Calculated properties

According to r2SCAN, marcasite sodium superoxide has a largest atomic moment of 0.31 μB, a magnetisation of 0.00 T and a lead of parallel spins over the best other order of -9 meV per magnetic atom.

According to r2SCAN+rVV10, Na2CaTa2O7 (I4/mmm) has a formation energy of -2.96 eV/atom.

At the r2SCAN+D4 level, SbTeI (antimony telluroiodide) (C2/m) shows a net magnetic moment of 0.00 μB/atom.

According to r2SCAN+rVV10, HfLa2N2Se2 (I4/mmm) has a net magnetic moment of 0.00 μB/atom.

According to r2SCAN+rVV10, CaZnOS (calcium zinc oxysulfide) (P63mc) has a volume of 17.1 Å³/atom.

At the r2SCAN+U+rVV10 level, MoFeCl4 (I4/m) shows a formation energy of -1.03 eV/atom.

At the r2SCAN level, NiCu3KO6 (R-3m) (remark: the magnetic order is undecided) shows a largest atomic moment of 0.41 μB, a magnetisation of 0.13 T, a size of the spin polarisation at Fermi level of 100 % and a lead of parallel spins over the best other order of 0.0 meV per magnetic atom.

At the r2SCAN level, NbBa3Sb5 (P63/mcm) shows a volume of 33.0 Å³/atom.